{"formula": "hexagonal GaGe5Mn6Zr", "sg": "P-6m2, no. 187", "xc": "HSE06 hybrid DFT", "remark": "doubtful", "volume [Å³ per atom]": 17}